Simulation summary

- polar orthorhombic (Pca21) HfO2 with Ba on 6.25% of the cation sites and compensating vacancies on 3.12% of the O sites, stress-free, one quasi-random Hf30Ba2O62 cell, lowest unconstrained path found for polarization reversal in 32 formula units: r2SCAN+rVV10 (remark: not checked against measurements) energy barrier to polarisation reversal, ΔE_b 23.8 meV per formula unit
- RuSi (space group Pm-3m), Cu-on-Ru substitution: DFT (r2SCAN) (remark: not checked against measurements) defect formation energy relative to the lowest-energy Cu site at the Ru-rich limit where a native defect becomes spontaneous 1.02 eV, defect formation energy relative to the lowest-energy Cu site at the Si-rich limit where a native defect becomes spontaneous 0.00 eV, ΔE_f relative to the most stable Cu site (midpoint chemical potentials) 0.28 eV
- In2O3 (space group Ia-3) with 6.25% of the In atoms replaced by La (1.9×10²¹ cm⁻³), periodic array of neutral dopants, site beside 6 O, at the undoped r2SCAN lattice, site symmetry 2, no spin-orbit coupling: HSE06 on r2SCAN geometries (remark: not checked against measurements; another form is close in energy, and other methods may prefer it) energy shift of the top of the valence band on doping, with the cores of the host atoms lined up -0.054 eV, spectral weight retained by the valence band edge 94 %, La-projected weight of the valence-band edge 1.2 %, ΔE_CBM (doped minus undoped, host cores aligned) 0.234 eV, Bloch character retained by the conduction band edge 90 %, La character of the CBM 0.7 %
- Al (space group Fm-3m), unsupported (111) film with a thickness of 1.15 nm, made, 5 atomic layers, with 7.3 N atoms/nm² adsorbed in an ordered layer on the top face: DFT (r2SCAN) relaxed interlayer distance between layers 1 and 2 from the top 2.403 Å, relaxed interlayer distance between layers 2 and 3 from the top 2.341 Å, relaxed interlayer distance between layers 3 and 4 from the top 2.286 Å